First-principles data

Q: What does LDA give for AuMg4Rh3 [Im-3m]?
A: The DOS within ~0.4 eV of E_F is 0.428 states/eV per atom, the G_H is 60.93 GPa, the VRH-averaged elastic modulus E is 158.4 GPa, the highest zone-center phonon frequency of the computed cell is 335.6 cm-1, the enthalpy of mixing ΔH_mix from the Pm-3m end members MgRh and MgAu is -39.17 meV per atom and the Voigt-Reuss-Hill Poisson ratio ν_VRH is 0.300.

Task: estimate the GGA-PBE result for CuRh3 [Pm-3m] (remark: doubtful).
Answer: DOS within ~0.4 eV of E_F 1.557 states/eV per atom

Task: estimate the GGA-PBEsol result for ordered Mg0.25Zn0.75 [P63/mmc].
Answer: DOS within ~0.4 eV of E_F 0.252 states/eV per atom and highest zone-center phonon frequency of the computed cell 269.8 cm-1

Q: What does GGA-PBEsol give for Pd3Ru [Pm-3m]?
A: The DOS within ~0.4 eV of E_F is 1.511 states/eV per atom, the G_H is 99.03 GPa, the VRH-averaged elastic modulus E is 260.9 GPa, the highest zone-center phonon frequency of the computed cell is 226.6 cm-1, the enthalpy of mixing ΔH_mix with respect to pure Fm-3m palladium and Fm-3m ruthenium is 168.8 meV per atom and the Voigt-Reuss-Hill Poisson ratio ν_VRH is 0.317.